Q: What does rev-vdW-DF2 give for Pd8SnGe in C2/m (remark: doubtful: it includes the strain energy of another functional's geometry)?
A: The enthalpy of formation is -0.18 eV atom⁻¹.

Q: What does GGA-PBEsol give for Zn4Se3SF4 in P1?
A: The enthalpy of formation is -1.27 eV atom⁻¹.

Q: What does r2SCAN+rVV10 give for InNi2Sn in P4/mmm?
A: The enthalpy of formation is -0.06 eV atom⁻¹.

Q: What does PET-OMAD-S (machine-learned potential) give for Hf3Ti5In2 in C2?
A: The enthalpy of formation is -0.09 eV atom⁻¹.